DFT results

When PbCu2S2Se in Cm, no. 8 is calculated with DFT-HSE06, the computed VBM–CBM gap is 0.00 eV.

When the (100) Al3V5 surface in I4/mmm, no. 139 (5.5 Å film) is calculated with HISS, the computed VBM–CBM gap is 0.00 eV.

When the (10-10) surface of Ca4Pt3Ag in R-3m (5.7 Å film) is calculated with DFT-HSE06, the computed VBM–CBM gap is 0.00 eV.

When ordered Ba0.5Sr1.5Sb2O7 in Amm2, no. 38 is calculated with DFT-HSE06, the computed VBM–CBM gap is 0.28 eV.

When the (010) surface of Al3B2P4As in Cm (7.1 Å film) is calculated with DFT-HSE06, the computed VBM–CBM gap is 1.60 eV.

When the (11-20) GaHf2C surface in P63/mmc, no. 194 (4.9 Å film) is calculated with DFT-HSE06, the computed VBM–CBM gap is 0.00 eV.

We ran HSE12s on the (11-20) surface of LaYGeSe in R3m (8.4 Å film) (remark: doubtful: the gap is so narrow that the bands may be crossed or inverted) and found that its computed VBM–CBM gap is 0.06 eV.

When Cd3ZnS4 in R3m is calculated with DFT-HSE06, the computed VBM–CBM gap is 2.22 eV.

When the (100) InAg2 surface in Pnma, no. 62 (11.9 Å film) is calculated with optPBE-vdW, the computed VBM–CBM gap is 0.00 eV.

When NbTa2 in I4/mmm, no. 139 is calculated with r²SCAN+SOC, the computed VBM–CBM gap is 0.00 eV.

When Na2ZnSnSSe3 in Cm is calculated with DFT-HSE06, the computed VBM–CBM gap is 1.38 eV.

When the (110) AgMg3Sr4 surface in P4/mmm, no. 123 (11.4 Å film) is calculated with DFT-PBEsol, the computed VBM–CBM gap is 0.00 eV.

We ran DFT-HSE06 on the (110) Ba2NaO6I surface in Fm-3m, no. 225 (5.9 Å film) and found that its computed VBM–CBM gap is 3.91 eV.

We ran rVV10 on a sheet of PtHfSe2Te2 in Cm, no. 8 (3 layers) and found that its computed VBM–CBM gap is 0.00 eV.

We ran HSE12s on the (110) surface of YScIn2N4 in P4mm (7.0 Å film) and found that its computed VBM–CBM gap is 1.60 eV.

We ran DFT-PBEsol on the (100) surface of Mg2YIn3 in Cmmm (6.8 Å film) and found that its computed VBM–CBM gap is 0.00 eV.